Crystal	Symmetry	System	Theory	Remark	Result
W₂MoS₃Se₃	-	nanosheet, in-plane uniaxial ε = -1.2%, ⊥ shortest lattice translation	PBEsol	-	calculated smallest direct gap 1.798 eV
W₃Ta₄	#160	-	r²SCAN+rVV10	-	density of states within about 0.2 eV of the Fermi level 0.847 states/eV per atom
ordered In₀.₇₅Al₀.₂₅N	#6	uniaxially strained by +2% along [100], zero transverse strain	GFN1-xTB (tight binding)	-	energy relative to the unstrained cell 2.715 meV/atom; uniaxial stress, positive in tension 2.694 GPa
Mg₂SnSe₆S	-	nanosheet	PW91	doubtful	electron affinity 4.79 eV